DFT results

Q: What does PBEsol give for zincblende SnGe?
A: The Hill shear modulus is 29.74 GPa, the modulus of elasticity (Hill average) is 75.04 GPa, the elastic modulus C11 is 81.23 GPa, the elastic modulus C12 is 38.11 GPa and the elastic modulus C44 is 36.89 GPa.

Q: What does MACE-MPA-0+D3(BJ) (machine-learned potential) give for Zr2SSe3 (P3m1) (keeping the Sn2SSe3 lattice)?
A: The Hill shear modulus is 20.50 GPa, the modulus of elasticity (Hill average) is 48.54 GPa, the elastic modulus C11 is 100.3 GPa, the elastic modulus C12 is 11.97 GPa, the elastic modulus C13 is 1.90 GPa and the elastic modulus C33 is 33.06 GPa.